Computed values

r²SCAN (VASP, relaxed) predicts that Si-site In at the junction of amorphous Ti0.50Si0.50 with Si (wide sample no. 1, plane 1, site no. 5, local environment: 3 Ti, 3 Si) has a segregation energy from the bulk of -1.19 eV, a shift of the electron barrier of 0.0695 eV and a volume added by the dopant of 11.5 Å³.